{"formula": "Ni(Me-amd)2 adsorbed on Ni/Si-terminated NiSi(111) precovered with 2.6 Si per nm²", "case": "1.54 nm² cell, Me-amd: N,N'-dimethylacetamidinate", "xc": "RPBE//rev-vdW-DF2", "remark": "the same calculation in rev-vdW-DF2 missed its lab check on clean surfaces; the surface itself rearranges", "ΔE_ads (negative for stable adsorption) [eV]": -1.64, "ΔE_ads relative to the clean surface (positive = weaker adsorption) [eV]": 0.71}